Simulation summary

Task: estimate the r2SCAN+rVV10 result for Fr2Cu2TiTe4 in C222.
Answer: formation energy from the elements -0.8 eV per atom

Task: estimate the r2SCAN+rVV10 result for C6H9N2O5P in Cc.
Answer: formation energy from the elements -0.7 eV per atom

Task: estimate the r2SCAN+rVV10 result for AgSn2Sb in R-3m.
Answer: formation energy from the elements 0.1 eV per atom

Q: What does r2SCAN+rVV10 give for Cs3Ag2Br2Cl3 in I4/mmm?
A: The formation energy from the elements is -1.5 eV per atom.

Q: What does r2SCAN meta-GGA give for TaV5W4 in P4/mmm?
A: The formation energy from the elements is -0.1 eV per atom.

Task: estimate the r2SCAN meta-GGA result for Sr2Au12Zn5 in R-3m.
Answer: formation energy from the elements -0.4 eV per atom

Q: What does r2SCAN+U give for Na3VP3O9N in P213?
A: The formation energy from the elements is -2.4 eV per atom.

Task: estimate the r2SCAN meta-GGA result for LaZrNi2 in P4/mmm.
Answer: formation energy from the elements -0.3 eV per atom

Task: estimate the r2SCAN+U result for V2O3F in C2.
Answer: formation energy from the elements -2.7 eV per atom

Q: What does r2SCAN meta-GGA give for MgSO4 in Pmn21?
A: The formation energy from the elements is -2.1 eV per atom.
As measured, MgSO4 (orthorhombic) has a formation enthalpy of -1284.9 kJ/mol (298 K).

Task: estimate the r2SCAN meta-GGA result for Ba2HfTcO6 in Fm-3m.
Answer: formation energy from the elements -3.0 eV per atom

Q: What does r2SCAN+U give for CeCu3Cr4O12 in Im-3?
A: The formation energy from the elements is -2.0 eV per atom.